r2SCAN run on InGaZnO4 in the amorphous state, O atom (bonded to 2 In and 1 Ga at 1.91 to 2.10 Å), pristine, quenched model 1 (remark: such values missed their lab check; a learned potential made the glass) finished: quadrupole coupling C_Q of ¹⁷O = 4.97 MHz, field-gradient asymmetry η = 0.35